Holes in SrZrSiO5 in C2/c was studied in HSE06+SOC, where its S (900 K, doping 1e+18 cm⁻³) equals 829 uV/K, its S (900 K, doping 1e+19 cm⁻³) equals 630 uV/K, its S (900 K, doping 1e+20 cm⁻³) equals 432 uV/K and its S (900 K, doping 1e+21 cm⁻³) equals 233 uV/K.
Within r2SCAN+SOC, electron transport in copper nitride (CuN3) in I41/amd, tetragonal (remark: The undoped crystal's own electrons and holes change the coefficient by 10 μV/K or more up to 10¹⁸ per cm³ at 900 K, and the second set's often at heavier doping and lower temperature too. Those values hang on the gap, and on giving electrons and holes the same relaxation time. r2SCAN usually makes a gap too narrow. HSE06 gives these bands a gap of 2.03 eV) is found to have a S (900 K, doping 1e+18 cm⁻³) of -644 uV/K, a S (900 K, doping 1e+19 cm⁻³) of -536 uV/K, a S (900 K, doping 1e+20 cm⁻³) of -344 uV/K and a S (900 K, doping 1e+21 cm⁻³) of -168 uV/K.
P-type transport in double perovskite Ba2CaTeO6 was studied in HSE06+SOC, where its S (900 K, doping 1e+18 cm⁻³) equals 852 uV/K, its S (900 K, doping 1e+19 cm⁻³) equals 653 uV/K, its S (900 K, doping 1e+20 cm⁻³) equals 455 uV/K and its S (900 K, doping 1e+21 cm⁻³) equals 257 uV/K.
Electron transport in calcium tantalum oxide (Ca4Ta6O19) in I23, cubic was studied in HSE06+SOC, where its S (900 K, doping 1e+18 cm⁻³) equals -582 uV/K, its S (900 K, doping 1e+19 cm⁻³) equals -385 uV/K, its S (900 K, doping 1e+20 cm⁻³) equals -196 uV/K and its S (900 K, doping 1e+21 cm⁻³) equals -58 uV/K.